Calculated properties

r2SCAN meta-GGA run on La3Ti2N6 (space group I4/mmm) finished: ε2^inter(0.5 eV) = 3.8, ε2^inter(0.75 eV) = 1.0, ε2^inter(1 eV) = 3.7, ε2^inter(1.25 eV) = 1.3, ε2^inter(1.5 eV) = 1.0, ε2^inter(2 eV) = 5.5
r2SCAN+rVV10 run on La5AsS5 (space group C2/m) finished: cell volume per atom = 28.4 Å³/atom
r2SCAN meta-GGA run on HoHO (space group F-43m) finished: stiffness coefficient c11 = 264 GPa, stiffness coefficient c12 = 81.7 GPa, stiffness coefficient c44 = 80.7 GPa
r2SCAN+rVV10 run on C14H28N2O4 (space group P-1) finished: shear modulus of elasticity = 5.8 GPa, modulus of elasticity = 15.4 GPa, Poisson ratio = 0.33, density ρ = 1.26 g/cm³, bulk modulus = 13.7 GPa, elastic anisotropy (universal index) = 2.1